Compound & Symmetry & Functional & Remark & Result \\
\hline
Mn$_3$As & Cmcm, #63 & r2SCAN+rVV10 & - & largest atomic moment 3.85 μB; magnetisation 0.00 T; size of the spin polarisation at Fermi level 0.00 % \\
PtNiS$_2$ & P4$_2$/mmc, #131 & r2SCAN+rVV10 & - & largest atomic moment 0.71 μB; magnetisation 0.00 T; size of the spin polarisation at Fermi level 0.00 %; lead of parallel spins over the best other order -28 meV per magnetic atom \\
Fe4Co8Al3P & P4/mmm & r2SCAN & - & largest atomic moment 3.07 μB; magnetisation 1.42 T; size of the spin polarisation at Fermi level 100 %; lead of parallel spins over the best other order 81 meV per magnetic atom \\
TiSnO2 & P2/m & r2SCAN+U+rVV10 & the magnetic order is undecided & largest atomic moment 0.23 μB; magnetisation 0.01 T; size of the spin polarisation at Fermi level 15 %; lead of parallel spins over the best other order 0.0 meV per magnetic atom \\
GaCo$_2$B & Amm2, #38 & r2SCAN & - & largest atomic moment 0.90 μB; magnetisation 0.00 T; size of the spin polarisation at Fermi level 0.00 % \\
Ni2HfZrS6 & P312 & r2SCAN+rVV10 & - & largest atomic moment 1.35 μB; magnetisation 0.00 T; lead of parallel spins over the best other order -102 meV per magnetic atom \\
Tc$_4$CdCu$_3$O$_{12}$ & Im$\bar{3}$, #204 & r2SCAN+U & the magnetic order is undecided & largest atomic moment 1.50 μB; magnetisation 0.00 T \\
Cu2SiO3(SeO3) & P-1 & HSE06+D3 & - & largest atomic moment 0.72 μB; magnetisation 0.00 T; lead of parallel spins over the best other order -19 meV per magnetic atom \\
Ni11S24 & P2/m & r2SCAN & the magnetic order is undecided & largest atomic moment 1.22 μB; magnetisation 0.00 T; size of the spin polarisation at Fermi level 0.00 %; lead of parallel spins over the best other order -77 meV per magnetic atom \\
Hg$_5$Pd$_6$Ni & P4/nmm, #129 & r2SCAN & the magnetic order is undecided & largest atomic moment 0.86 μB; magnetisation 0.05 T; size of the spin polarisation at Fermi level 28 %; lead of parallel spins over the best other order 0.0 meV per magnetic atom \\
NiZn$_3$S$_5$ & Cmc2$_1$, #36 & r2SCAN+rVV10 & - & largest atomic moment 1.41 μB; magnetisation 0.00 T; lead of parallel spins over the best other order -44 meV per magnetic atom \\
monoclinic ErNi2ScO5 & No. 14 & r2SCAN+U & 4f moments left out & largest atomic moment 1.67 μB; magnetisation 0.00 T; lead of parallel spins over the best other order -36 meV per magnetic atom \\
RuY$_2$O$_7$ & P2$_1$, #4 & r2SCAN+rVV10 & - & largest atomic moment 1.54 μB; magnetisation 0.00 T \\
CrBaSb & P4/nmm, #129 & r2SCAN+rVV10 & - & largest atomic moment 3.97 μB; magnetisation 0.00 T; lead of parallel spins over the best other order -262 meV per magnetic atom \\
NiGe2O5 & P21/c & r2SCAN+U & - & largest atomic moment 1.68 μB; magnetisation 0.00 T; lead of parallel spins over the best other order -1 meV per magnetic atom \\
CuSrS$_2$O$_6$ & P2$_1$/c, #14 & r2SCAN & the magnetic order is undecided & largest atomic moment 0.56 μB; magnetisation 0.08 T; lead of parallel spins over the best other order 0.0 meV per magnetic atom \\